First-principles data

With r²SCAN, we obtain for Sn2Ge4Te5S (space group Pm) (remark: doubtful: it includes the strain energy of another functional's geometry) an energy of mixing from SnGe2Te3 and SnGe2S3 in the P21/m structure of 7.301 meV/atom.